DFT results

When Be2Ge5N8 (#31) (temperature: 300) is calculated with DFT-HSE06, the κL along c at 300 K (HSE06, phonon BTE) is 55.43 W/m·K.